DFT results

Task: estimate the BLYP result for Rb3BrI2 [P-3m1].
Answer: average electron effective mass 0.36 m_0

Q: What does HSE12s give for CrAlCl6 [R-3]?
A: The average electron effective mass is 2.56 m_0.

Q: What does TASK give for TiAg2NaF7 [Cm] (remark: doubtful)?
A: The average electron effective mass is 4.43 m_0.

Q: What does TASK give for BaCdPt2O6 [Amm2]?
A: The average electron effective mass is 1.17 m_0.

Q: What does r²SCAN+D4 give for ordered Mg0.25Cd0.75S0.5Se0.5 [Fmm2]?
A: The average electron effective mass is 0.17 m_0.

Q: What does GAM give for ZrAs2O6F2 [P-3m1]?
A: The average electron effective mass is 0.65 m_0.

Task: estimate the MS0 result for B4P2BiSb [P-4m2].
Answer: average electron effective mass 0.27 m_0

Task: estimate the r2SCAN result for Zn3YAs3 [P63/mmc].
Answer: average electron effective mass 0.48 m_0

Q: What does optB88-vdW give for Tl2ICl [Amm2]?
A: The average electron effective mass is 0.50 m_0.

Q: What does PBEsol give for AgCs2Br [R3m]?
A: The average electron effective mass is 0.37 m_0.

Task: estimate the HSE06 result for Ga2InCd3Sb3S3 [Cm].
Answer: average electron effective mass 0.10 m_0

Q: What does mTASK give for OsNbSb [F-43m]?
A: The average electron effective mass is 0.30 m_0.

Task: estimate the vdW-DF3-opt1 result for Al2Sr2Si2P5N [P1].
Answer: average electron effective mass 0.53 m_0

When unstrained KCl (Fm-3m) is measured, the electron mass is 0.9 m_e (polaron mass, approximate, cyclotron resonance).
Q: What does PBEsol give for KCl (keeping the TlCl lattice)?
A: The average electron effective mass is 0.44 m_0.

Q: What does LDA give for HgSrF4 [P4/mmm]?
A: The average electron effective mass is 0.47 m_0.

Q: What does LDA give for ZnCu2SiO4 [C2/m]?
A: The average electron effective mass is 0.54 m_0.

Task: estimate the optB86b-vdW result for Al2Ca3Se6 [R3].
Answer: average electron effective mass 0.28 m_0

Task: estimate the HSE06 result for Al2InYN4 [I-4].
Answer: average electron effective mass 0.27 m_0

Task: estimate the r2SCAN result for ZrNa2Cs2S3Se [P1].
Answer: average electron effective mass 0.65 m_0

Task: estimate the AM05 result for IrKRbCsBr6 [F-43m].
Answer: average electron effective mass 0.60 m_0

Task: estimate the r2SCAN result for AlZn2CuS4 [I-42m].
Answer: average electron effective mass 0.22 m_0

Task: estimate the HSE06 result for PbOsVLi [F-43m].
Answer: average electron effective mass 0.70 m_0

Q: What does WC give for SiSe2 [I-42d]?
A: The average electron effective mass is 0.49 m_0.

Q: What does r2SCAN give for NaAlS2 [P-3m1]?
A: The average electron effective mass is 0.49 m_0.